DFT results

Within DD-RSH-CAM with spin-orbit coupling, Cs2LiO4V in No. 82 is found to have a theoretical bandgap difference (lowest direct − fundamental, DD-RSH-CAM) of 0.00 eV.

Within DD-RSH-CAM with spin-orbit coupling, Ca3PbS4 in I4/mmm is found to have a theoretical bandgap difference (lowest direct − fundamental, DD-RSH-CAM) of 0.00 eV.

Within DD-RSH-CAM with spin-orbit coupling, O8Sr6Zr in No. 225 is found to have a theoretical bandgap difference (lowest direct − fundamental, DD-RSH-CAM) of 0.01 eV.

BaRbSb in No. 194 was studied in DD-RSH-CAM with spin-orbit coupling, where its theoretical bandgap difference (lowest direct − fundamental, DD-RSH-CAM) equals 0.30 eV.

Within DD-RSH-CAM with spin-orbit coupling, rhombohedral KNbO3 is found to have a theoretical bandgap difference (lowest direct − fundamental, DD-RSH-CAM) of 0.97 eV.

Within DD-RSH-CAM with spin-orbit coupling, SiOSe in I212121 is found to have a theoretical bandgap difference (lowest direct − fundamental, DD-RSH-CAM) of 0.16 eV.

I8K6Sr in No. 225 was studied in DD-RSH-CAM with spin-orbit coupling, where its theoretical bandgap difference (lowest direct − fundamental, DD-RSH-CAM) equals 0.00 eV.

Within DD-RSH-CAM with spin-orbit coupling, BaBr3Na in No. 63 is found to have a theoretical bandgap difference (lowest direct − fundamental, DD-RSH-CAM) of 0.20 eV.